TaV in Cmcm, #63
functional: r2SCAN
⟨V_Bader⟩(Ta): 18.6 Å^3
⟨V_Bader⟩(V): 13.1 Å^3